Computed values

Calculations on the intermetallic LaZr₈(001) surface (space group No. 139) (thickness t = 4.5 Å) with r2SCAN+SOC yield a vacuum work function of 3.60 eV.

Calculations on a neutral Ge vacancy in Li2CdGe (space group Fm-3m) (32-atom cell) with DFT-r2SCAN yield a mean radial shift ⟨Δr⟩ of the defect's first neighbours (negative if inward) of 0.004 Å and a maximum change in position of a host atom of 0.082 Å.

With DFT-PBEsol, we obtain for intermetallic SrLa₅Au₆ (space group No. 65) (remark: without LO-TO splitting) a maximum zone-center phonon frequency (no LO-TO splitting) of 130 cm⁻¹.

Calculations on a (112̄0)-oriented surface of scandium zirconium nitride (ScZrN₂) (space group No. 166) (thickness t = 8.0 Å) with WC (remark: doubtful: it includes the strain energy of another functional's geometry) yield a surface energy per unit area of 3.06 J/m².

Calculations on the (001) surface of AuBiO2 (space group P21/m) (11.8 Å film) with DFT-r2SCAN yield a theoretical smallest valence-to-conduction band gap at the same k-point of 2.203 eV.

With DFT-r2SCAN, we obtain for ordered Mo₀.₅W₁.₅O₃ (space group No. 146) a density of electronic states g(E) within roughly 0.4 eV on either side of the Fermi level of 0.116 states/eV per atom and an energy relative to the composition-weighted average of Mo₂O₃ and W₂O₃ in their R3̄c forms of -6.507 meV atom⁻¹.

With r2SCAN+SOC, we obtain for Au8CuSn2 (space group C2/m) a density of electronic states g(E) within roughly 0.4 eV on either side of the Fermi level of 0.316 states/eV per atom.

With DFT-HSE06, we obtain for the ordered Hg₀.₅Zn₀.₅S(010) surface (space group No. 33) (thickness t = 15.9 Å) an average nearest-neighbor distance of 2.370 Å, a slab thickness between the outermost nuclei of 14.48 Å and a smallest interatomic separation of 2.254 Å.